First-principles data

Task: estimate the r²SCAN result for HfZr2Ni3Ga3 in Amm2.
Answer: average bond length from Zr to its 11 closest atoms 2.835 Å

Task: estimate the r²SCAN result for HfZr5GaBi2 in Amm2.
Answer: average bond length from Zr to its 11 closest atoms 3.193 Å